compound, space group, system, theory, remark, result
Pb2SSe, I4_1/amd, -, PBEsol, -, softest optical mode frequency at q = 0 (negative if unstable) 26.08 cm^-1
InTaV, Imma, -, HSE06, -, theoretical band gap 0.00 eV
Ga2S2Se2Sr, Cccm, -, PBEsol, -, average volume per atom 24.6 Å^3/atom
CN4Zr5, P-6m2, -, TM, doubtful: it includes the strain energy of another functional's geometry, ΔEf -1.24 eV per atom
Hg4Cu4As3P, I4mm, -, r2SCAN, -, average volume per atom 18.3 Å^3/atom
As4MgWZn2, I-42m, -, HISS, -, average volume per atom 23.8 Å^3/atom
IrPb, Cmcm, -, HSEsol+SOC, -, density of states N(E) averaged over approximately EF ± 0.4 eV 0.423 states/eV per atom
Ca2InNPd, P4/mmm, -, PET-OMat-S (machine-learned potential), -, GH 33.14 GPa; Young's modulus E in the Hill approximation 85.06 GPa; elastic stiffness c11 116.6 GPa; elastic stiffness c12 13.48 GPa; elastic stiffness c13 54.35 GPa; elastic stiffness c33 128.2 GPa
Al2CrZn, I-4m2, with the lattice vectors of WZnAl2, PET-OMat-S (machine-learned potential), without LO-TO splitting, highest-frequency Γ mode without LO–TO splitting 304 cm^-1
CuSr2, I4/mcm, -, LDA, doubtful: it includes the strain energy of another functional's geometry, ΔEf 0.08 eV per atom
Sr2SBr2, C2/m, -, r2SCAN+D3(BJ), -, largest normal-mode wavenumber at the simulation cell's Brillouin-zone center 233.4 cm^-1
Cl6MgTlY, P312, -, r2SCAN+SOC, -, harmonic average of the effective mass of holes over crystal directions 0.830 m₀
Bi2PS, R-3m, -, optB88-vdW, -, density of states N(E) averaged over approximately EF ± 0.2 eV 0.509 states/eV per atom; average Fermi velocity 8.264 10⁵ m/s
Cd4Hg2SSe5, P3m1, -, Stillinger-Weber (force field), -, average volume per atom 27.3 Å^3/atom
AlMgZn, I4mm, -, MS-B86bl, -, density of states N(E) averaged over approximately EF ± 0.2 eV 0.317 states/eV per atom; average Fermi velocity 12.05 10⁵ m/s
C2Nb2Ti, Immm, -, HSE06, -, theoretical band gap 0.00 eV
half-Heusler GeHfPt, -, (111) in-plane biaxial strain of +1.6%, PBEsol on HSE06 bands with spin–orbit coupling, -, "isotropically averaged electron mobility μe at 300 K 60.45 cm2/V·s; average electron mobility in the strained plane at 300 K 64.78 cm2/V·s; cross-plane electron mobility (normal to the strained plane, 300 K) 51.77 cm2/V·s; one-third of the trace of the hole mobility tensor at 300 K 349.7 cm2/V·s; mean μp within the strained plane at T = 300 K 220.6 cm2/V·s; μp normal to the strained plane at 300 K 608.0 cm2/V·s"
CdKLiS2, I-4m2, -, PBEsol, -, elastic stiffness c13 12.27 GPa; elastic stiffness c33 46.47 GPa; elastic stiffness c44 3.36 GPa; VRH Poisson's ratio 0.329
Al3As4In, Amm2, -, PBEsol, doubtful, static dielectric constant κ 12.8
Fe2OsP8Ru, C2/m, +1% uniaxial strain parallel to [001], WC, -, theoretical band gap 0.35 eV
Al2Cu3IrTa2, P4mm, with the lattice vectors of Ta2Ru3IrAl2, HISS, -, density of states N(E) averaged over approximately EF ± 0.2 eV 0.466 states/eV per atom
BGaP2, P3m1, (10-10) in-plane biaxial strain of +0.8%, sX-LDA, -, theoretical band gap 0.54 eV
L10 MnNi, P4/mmm, -, PBEsol, -, ΔEf 0.04 eV per atom
Ag2AlInZn2Zr2, P-4m2, -, optB88-vdW, -, density of states N(E) averaged over approximately EF ± 0.2 eV 0.387 states/eV per atom